DFT results

HSE06 gives Sn<sub>Ti</sub> in anatase titanium dioxide (charge +1, spin 1/2, about C2v symmetry, nucleus: Ti with 6 O at 1.81 to 2.13 Å, 2.13 Å from the atom with the most spin, mean of 2 alike) a ⁴⁷Ti isotropic hyperfine coupling constant of 2.84 MHz, an axial component of the ⁴⁷Ti hyperfine tensor, (A∥ − a<sub>iso</sub>)/2 of -0.16 MHz, a ⁴⁷Ti quadrupolar coupling constant of 28.4 MHz, an EFG asymmetry parameter η of 0.33, a spin density integrated over the atom's Voronoi cell of -0.020 electrons and an atomic s spin population ρ<sub>s</sub> (PAW sphere) of -0.001 electrons.